r²SCAN ΔSCF gives the (Li$_{\mathrm{Zn}}$–Li$_{\mathrm{Zn}}$) defect complex in zincblende ZnSe (charge 0, atom: Se with 1 Se at 2.45 Å, 1 Li at 2.52 Å and 2 Zn at 2.52 Å, 2.5 Å from the defect) (remark: such values missed their lab check, which had only other elements) an initial-state component of the selenium 3d XPS chemical shift, referenced to the defect-free host of 0.92 eV.